HSE run on diamond cubic Si in Fd-3m, S on Si's site next to interstitial H, charge 0, spin 1/2, about C3v symmetry, nucleus: Si with 4 Si at 2.35 to 2.36 Å, 5.88 Å from the atom with the most spin, mean of 3 alike (remark: the cell is far too small for this state; the isotropic part lacks core polarization) finished: smallest-magnitude principal value of the ²⁹Si hyperfine tensor = -17.9 MHz, middle principal silicon-29 HFC value by magnitude = -18.0 MHz, largest-magnitude principal component of A(²⁹Si) = -18.9 MHz
HSE run on 4H-silicon carbide, B–Cl complex (BSi–ClC), 4H polytype, charge +1, spin 1/2, on the hexagonal site of C and the quasi-cubic site of Si, about C1 symmetry, nucleus: Si with 4 C at 1.89 to 1.91 Å and 1 Si at 2.64 Å, 2.64 Å from the atom with the most spin (remark: the isotropic part lacks core polarization) finished: smallest-magnitude principal value of the ²⁹Si hyperfine tensor = -0.47 MHz, middle principal silicon-29 HFC value by magnitude = -0.77 MHz, largest-magnitude principal component of A(²⁹Si) = -5.00 MHz